Simulation summary

crystal, system, functional, remark, ⁷¹Ga C_Q [MHz], asymmetry ηQ of the quadrupole coupling tensor
amorphous Ga-Zn oxide (Ga:Zn = 2:1), "Ga atom (neighbours O at 1.87, 1.87 and 1.93 Å; H at 1.55 Å; nearest metal Zn at 2.80 Å; 1.55 Å from the defect) at an O vacancy holding two H (charge 0; as two H on metals; the missing O was bonded to 2 Ga and 1 Zn; nearest metals Ga at 1.7 Å, Ga at 1.9 Å, Zn at 2.0 Å, Zn at 3.0 Å and Ga at 3.1 Å)", LAK on r2SCAN geometries, such values missed their lab check; a learned potential made the glass, -25.1, 0.25